Simulation summary

trigonal CrTiNbN3 in P3m1, ε_biax = -3% in the (0001) plane, all other strains zero by PET-OMat-S (machine-learned potential) => strain energy 35.77 meV atom⁻¹, mean in-plane normal stress in the tension-positive convention -21.47 GPa
CaPbZr2O6 in P4/mmm by DFT (PBE) (remark: doubtful: it includes the strain energy of another functional's geometry) => formation energy from the elements -2.80 eV per atom
orthorhombic La2Co3 in Cmce by DFT (PBE) => magnetic moment per atom 0.39 μB/atom
GeSi5 in Imm2, +3% uniaxial strain along [001] by DFT (PBEsol) => unit cell dimension a 3.845 Å, lattice parameter b 11.53 Å, unit-cell parameter c 5.640 Å, density 2.831 g cm⁻³, nearest-neighbor distance averaged over all atoms 2.372 Å, shortest Ge nearest-neighbour distance 2.408 Å
tetragonal diantimony tetroxide in I41/amd by PBE+D3 => D(E) averaged from about 0.2 eV below to about 0.2 eV above EF 0.236 states/eV per atom
GeSb2S4, 2D form by DFT-LDA (remark: doubtful) => ionization energy 5.20 eV
MnCrGa2 in Fm-3m by BLYP => magnetic moment per atom 1.04 μB/atom
monoclinic RhCuAl2 in P2/m by DFT (PBEsol) (remark: without LO-TO splitting) => highest optical phonon frequency at Γ 382 cm^-1
tetragonal VAl in P4/mmm, lattice fixed to that of TiAl by DFT (PBE) => frequency of the lowest Γ-point optical mode (negative values denote imaginary frequencies) 215.4 cm^-1
rhombohedral WVS4 in R3m by PBE+D3(BJ) => density 5.990 g cm⁻³, nearest-neighbor distance averaged over all atoms 2.372 Å, unit cell dimension a 3.150 Å, unit-cell parameter c 35.13 Å, avg. NN distance at the V site (6 neighbors) 2.341 Å
orthorhombic tantala in Pbam by DFT (PBE) => formation energy from the elements -2.75 eV per atom [lab value: Ta2O5 (β): formation enthalpy = -489 kcal/mol (powder, 298.15 K, combustion bomb calorimetry)]
monoclinic VNbC in P2/m by SCAN (remark: doubtful: it includes the strain energy of another functional's geometry) => formation energy from the elements -0.54 eV per atom